DFT results

Crystal & Space group & measured & Method & Remark & Enthalpy of formation [eV atom⁻¹] \\
\hline
ZrGeSi$_4$N$_8$ & Pm, no. 6 & - & rev-vdW-DF2 & doubtful: it includes the strain energy of another functional's geometry & -1.0 \\
niobium subcarbide & P$\bar{3}$m1, no. 164 & Nb2C (phase not stated): formation enthalpy = -45.4 kcal/mol, or -0.656 eV/atom (298 K) & PET-MAD-S 1.6 (machine-learned potential) & - & -0.6 \\
Hf2Zr6C3N5 & C2 & - & PBE+rVV10L & doubtful: it includes the strain energy of another functional's geometry & -1.6 \\
Bi$_4$O$_4$Br$_3$Cl & I4mm, no. 107 & - & PBE+D3(BJ) & - & -1.3 \\
intermetallic AgAl$_3$ & P2/c, no. 13 & - & PET-OMAD-S (machine-learned potential) & - & 0.0 \\
tungsten molybdenum silicide (W$_2$MoSi$_6$) & C222, no. 21 & - & PET-MAD-S 1.6+D3(BJ) (machine-learned potential) & - & -0.4 \\
intermetallic AuCuSn$_2$ & P3m1, no. 156 & - & SCAN & doubtful: it includes the strain energy of another functional's geometry & -0.2 \\
hafnium titanium nitride (Hf$_2$TiN$_3$) & R32, no. 155 & - & MS2 & doubtful: it includes the strain energy of another functional's geometry & -1.5 \\
WC-type CrC & P-6m2 & - & PBEsol & - & -0.1 \\
TiMoN & I41md & - & r2SCAN+D3(BJ) & - & -1.0 \\
Ga4AlAs5 & Cm & - & SevenNet-0+D3(BJ) (machine-learned potential) & - & -0.3 \\
zirconium titanium selenide (ZrTiSe$_4$) & P2/m, no. 10 & - & PET-OMAD-S (machine-learned potential) & doubtful: it includes the strain energy of another functional's geometry & -1.2 \\